Calculations on C on N's site in h-BN (space group P63/mmc) (at the measured lattice, charge 0, spin 1/2, about D3h symmetry, nucleus: B with 3 N at 1.45 Å, 3.32 Å from the atom with the most spin, mean of 2 alike) with DD-PBE0 on HSE06 geometries yield an isotropic ¹¹B hyperfine coupling constant of 0.30 MHz, a dipolar hyperfine coupling T of ¹¹B (A∥ = a_iso + 2T) of 0.58 MHz, a boron-11 quadrupole coupling constant (QCC) of 3.74 MHz and an atomic spin population (Voronoi partitioning) of 0.004 electrons.